Calculations on monoclinic Cu2GeS3 with r²SCAN (remark: without LO-TO splitting) yield a highest zone-center phonon of 398 cm⁻¹. With HSE, we obtain for SnAg2BeS4 (space group I-42m) a computed band gap of 1.50 eV. Calculations on VNbF6 (space group I4/mmm) (+4.5% biaxial strain in the (001) plane) with v2-sregTM yield a largest spin moment on one atom of 2.445 μB. With SevenNet-l3i5+D3(BJ) (machine-learned potential), we obtain for Sc4Se3SCl4 (space group Fmm2) (-2% biaxial strain in the (001) plane) a lowest optical phonon at the zone centre (negative if imaginary) of 61.84 cm⁻¹. With HSE06+BSE, we obtain for 8H-SiC (space group P6_3mc) (+0.5% biaxial strain in the (0001) plane) a refractive index at 589 nm with excitons of 2.731. In the lab, unstrained SiC (phase not stated) shows a refractive index of 2.654. With WC, we obtain for ordered AlAs0.5Sb0.5 (space group P3m1) (-2.4% biaxial strain in the (10-10) plane) (remark: doubtful: the gap is so narrow that the bands may be crossed or inverted) a computed smallest direct gap of 0.096 eV. Calculations on SnBa2GeO6 (space group P2_1) with LDA (remark: doubtful: it includes the strain energy of another functional's geometry) yield an energy of mixing from BaGeO3 and BaSnO3 in the P212121 structure of 9.853 meV/atom. With r²SCAN, we obtain for Mg2SrSe3 (space group Immm) a volume of 24.1 Å³ per atom.